Simulation summary

compound & symmetry & theory & result \\
\hline
Ga$_2$MnPoO$_8$ & Cmmm & r²SCAN shifted to the HSE06 gap & index of refraction along a at a wavelength of 589 nm 2.81; index of refraction for b-polarized light (589 nm) 2.62; c-axis refractive index at 589 nm 2.85 \\
AlIn$_2$KCl$_6$ & P$\bar{3}$m1 & r²SCAN+rVV10 shifted to the HSE06 gap & real part of the refractive index at 589 nm with the electric field perpendicular to c 1.88; c-axis refractive index at 589 nm 1.84 \\
NbCuS$_2$ & P6$_3$/mmc & r²SCAN shifted to the HSE06 gap & real part of the refractive index at 589 nm with the electric field perpendicular to c 4.30; c-axis refractive index at 589 nm 3.98 \\
BeBaP$_2$O$_7$ & P$\bar{1}$ & r²SCAN shifted to the HSE06 gap & real part of the refractive index at 589 nm with the electric field 31° off the b axis 1.64; refractive index at 589 nm in a direction 25° from the a axis 1.66; principal index of refraction at λ = 589 nm with vibration direction 36° from c 1.66 \\
C$_{16}$H$_{13}$Cl & P$\bar{1}$ & r²SCAN+rVV10 shifted to the HSE06 gap & refractive index at 589 nm in a direction 35° from the a axis 1.70; principal index of refraction at λ = 589 nm with vibration direction 19° from c 1.97; real part of the refractive index at 589 nm with the electric field 45° off the b axis 2.00 \\
C6H4Br2S3 & P21/c & r²SCAN+rVV10 shifted to the HSE06 gap & refractive index at 589 nm in a direction 11° from the a axis 1.94; index of refraction for b-polarized light (589 nm) 1.95; principal index of refraction at λ = 589 nm with vibration direction 23° from c 2.17 \\
BeNa$_2$B$_2$O$_5$ & C2/c & r²SCAN shifted to the HSE06 gap & principal index of refraction at λ = 589 nm with vibration direction 38° from c 1.50; refractive index at 589 nm in a direction 28° from the a axis 1.57; index of refraction for b-polarized light (589 nm) 1.58 \\
C$_5$H$_9$O$_4$PS & Pna2$_1$ & r²SCAN+rVV10 shifted to the HSE06 gap & index of refraction along a at a wavelength of 589 nm 1.70; index of refraction for b-polarized light (589 nm) 1.63; c-axis refractive index at 589 nm 1.73 \\
Ge$_3$As$_2$P & C2/m & r²SCAN+rVV10 shifted to the HSE06 gap & RI (589 nm, ⊥ bc plane) 3.80; index of refraction for b-polarized light (589 nm) 4.12; c-axis refractive index at 589 nm 4.28 \\
CsYP2Se5S2 & C2 & r²SCAN+rVV10 shifted to the HSE06 gap & principal index of refraction at λ = 589 nm with vibration direction 10° from c 2.38; index of refraction for b-polarized light (589 nm) 2.49; principal refractive index at 589 nm (axis close to the bc-plane normal) 2.58 \\
CuLa$_2$BaO$_5$ & I4/mcm & r²SCAN shifted to the HSE06 gap & real part of the refractive index at 589 nm with the electric field perpendicular to c 2.10; c-axis refractive index at 589 nm 2.15 \\
ScCsGeSe$_3$ & P2$_1$/m & r²SCAN+rVV10 shifted to the HSE06 gap & refractive index at 589 nm in a direction 30° from the a axis 2.63; principal index of refraction at λ = 589 nm with vibration direction 54° from c 2.90; index of refraction for b-polarized light (589 nm) 4.25 \\
ordered Mg$_{0.5}$Hg$_{0.5}$Te & R3m & r²SCAN shifted to the HSE06 gap+SOC & real part of the refractive index at 589 nm with the electric field perpendicular to c 2.91; c-axis refractive index at 589 nm 3.02 \\
ThAg$_2$Na$_2$Se$_4$ & C2/m & r²SCAN+rVV10 shifted to the HSE06 gap & refractive index at 589 nm nearly normal to the ab plane 2.71; refractive index at 589 nm in a direction 10° from the a axis 2.87; index of refraction for b-polarized light (589 nm) 2.87 \\
Ba$_2$SiPo$_2$S$_2$ & P2$_1$/m & r²SCAN+rVV10 shifted to the HSE06 gap & index of refraction for b-polarized light (589 nm) 2.67; RI (589 nm, ⊥ bc plane) 2.76; c-axis refractive index at 589 nm 3.18 \\
MnTlO$_3$ & C2/c & r²SCAN+U shifted to the HSE06 gap & refractive index at 589 nm in a direction 55° from the a axis 2.78; index of refraction for b-polarized light (589 nm) 3.33; principal index of refraction at λ = 589 nm with vibration direction 19° from c 3.42 \\
BPSe$_4$ & P222 & r²SCAN+rVV10 shifted to the HSE06 gap & index of refraction along a at a wavelength of 589 nm 2.85; index of refraction for b-polarized light (589 nm) 2.83; c-axis refractive index at 589 nm 2.72 \\
Ni$_2$CeBa$_3$O$_8$ & P$\bar{3}$m1 & r²SCAN+U shifted to the HSE06 gap & real part of the refractive index at 589 nm with the electric field perpendicular to c 2.10; c-axis refractive index at 589 nm 2.35 \\
VZnKCl$_6$ & C2/c & r²SCAN+U+rVV10 shifted to the HSE06 gap & principal index of refraction at λ = 589 nm with vibration direction 20° from c 1.76; refractive index at 589 nm in a direction 21° from the a axis 1.80; real part of the refractive index at 589 nm with the electric field 5° off the b axis 1.81 \\
Cd$_2$BaP$_2$ & P$\bar{3}$m1 & r²SCAN+rVV10 shifted to the HSE06 gap & real part of the refractive index at 589 nm with the electric field perpendicular to c 3.81; c-axis refractive index at 589 nm 3.80 \\
CoLi$_4$F$_7$ & Imm2 & r²SCAN+U shifted to the HSE06 gap & index of refraction along a at a wavelength of 589 nm 1.44; index of refraction for b-polarized light (589 nm) 1.43; c-axis refractive index at 589 nm 1.41 \\
LiYb2Cl5 & C2/c & r²SCAN shifted to the HSE06 gap+SOC & RI (589 nm, ⊥ bc plane) 1.87; index of refraction for b-polarized light (589 nm) 1.89; c-axis refractive index at 589 nm 1.90 \\
MgSrBaAsP & Cmc2$_1$ & r²SCAN+rVV10 shifted to the HSE06 gap & index of refraction along a at a wavelength of 589 nm 3.23; index of refraction for b-polarized light (589 nm) 3.22; c-axis refractive index at 589 nm 3.22 \\
dipotassium zinc diphosphate & P4$_2$/mnm & r²SCAN shifted to the HSE06 gap & real part of the refractive index at 589 nm with the electric field perpendicular to c 1.56; c-axis refractive index at 589 nm 1.57 \\
ScCaH$_5$ & C2/c & r²SCAN shifted to the HSE06 gap & index of refraction along a at a wavelength of 589 nm 2.15; index of refraction for b-polarized light (589 nm) 2.17; c-axis refractive index at 589 nm 2.23 \\
CsLaSe$_2$O$_6$ & C2/c & r²SCAN shifted to the HSE06 gap & principal index of refraction at λ = 589 nm with vibration direction 32° from c 1.76; refractive index at 589 nm in a direction 51° from the a axis 1.86; index of refraction for b-polarized light (589 nm) 1.87 \\
LiH$_6$I & Immm & r²SCAN+rVV10 shifted to the HSE06 gap & index of refraction along a at a wavelength of 589 nm 1.54; index of refraction for b-polarized light (589 nm) 1.70; c-axis refractive index at 589 nm 1.54 \\
V$_2$GdSmO$_8$ & I$\bar{4}$m2 & r²SCAN shifted to the HSE06 gap & real part of the refractive index at 589 nm with the electric field perpendicular to c 2.02; c-axis refractive index at 589 nm 2.20 \\
CdBeGe$_2$P$_4$ & I$\bar{4}$ & r²SCAN shifted to the HSE06 gap & real part of the refractive index at 589 nm with the electric field perpendicular to c 3.57; c-axis refractive index at 589 nm 3.65 \\
CsTl4Cl5 & Immm & r²SCAN+rVV10 shifted to the HSE06 gap & index of refraction along a at a wavelength of 589 nm 2.05; index of refraction for b-polarized light (589 nm) 2.04; c-axis refractive index at 589 nm 2.04 \\
CrPb$_2$SrCl$_8$ & P2/m & r²SCAN+U+rVV10 shifted to the HSE06 gap & principal index of refraction at λ = 589 nm with vibration direction 40° from c 1.86; refractive index at 589 nm in a direction 38° from the a axis 1.89; index of refraction for b-polarized light (589 nm) 1.90 \\
C$_7$H$_5$NdO$_7$S & P$\bar{1}$ & r²SCAN+rVV10 shifted to the HSE06 gap & real part of the refractive index at 589 nm with the electric field 23° off the b axis 1.62; refractive index at 589 nm in a direction 27° from the a axis 1.90; refractive index at 589 nm nearly normal to the ab plane 1.98 \\